Computed values

compound  case  functional  isotropic principal value of the elastic dipole (positive if it expands the crystal) (charge -1, Fermi level at the valence band top) [eV]
elemental silicon-I  Fe_Si, most stable configuration of each charge state  hybrid DFT (HSE06)  2.0